Formula & Symmetry & Theory & Result \\
\hline
K$_{2}$Co(HPO$_{3}$)$_{2}$·2H$_{2}$O & C2/m & r2SCAN+U & single-crystal elastic constant C46 1.3 GPa \\
LiCaUBr$_{6}$ & P$\bar{3}$1c & r2SCAN+U & DOS effective mass m$_{d}$* of the conduction band 7.1 mₑ; effective density of states in the conduction band at 300 K 4.7e+20 per cm³; gap to the next-higher conduction band in the same spin channel 0.00 eV; ΔE from CBM to opposite-spin CBM 0.46 eV; hole density-of-states effective mass 32 mₑ; effective density of states in the valence band at 300 K 4.6e+21 per cm³ \\